At the DD-PBE0 level, substitutional Cl at the O site in a-InGaZnO with In:Ga:Zn = 4:2:3 (O site originally coordinated by Zn (2.08 Å) and three In (2.11, 2.18 and 2.21 Å)) (remark: a learned potential made the glass; not checked against measurements; one site in one model) shows a transition level below conduction band (+1/-1) of -0.53 eV.
According to DD-PBE0, chlorine incorporated in place of oxygen in a low-density amorphous InGaZnO4 network (mass density 5.24 g/cm³) (averaged across sites) (remark: a learned potential made the glass; not checked against measurements; some of its traps are shallow in r2SCAN, and may ionise in a larger cell) has a transition level below conduction band (+1/-1) of 0.02 eV.
At the r²SCAN level, nitrogen substituting for oxygen in amorphous indium gallium oxide with In:Ga = 2:1 (oxygen position formerly bound to one gallium (1.85 Å) and two indium atoms (2.07, 2.11 Å)) (remark: a learned potential made the glass; not checked against measurements, and a related check on crystals missed; a single hole may be bound too weakly; one site in one model; may include the glass's own relaxation) shows a transition level below conduction band (+1/0) of 1.06 eV, a transition level below conduction band (0/-1) of 0.26 eV, a transition level above valence band (+1/0) of 0.44 eV and a transition level above valence band (0/-1) of 1.25 eV.
According to HSE, substitutional Cl at the O site in a-InGaZnO with In:Ga:Zn = 1:4:1 (on a threefold-coordinated O site with Ga (1.83, 1.87 Å) and In (2.25 Å) neighbors in the pristine host) (remark: a learned potential made the glass; not checked against measurements; one site in one model) has a transition level below conduction band (+1/-1) of -0.54 eV.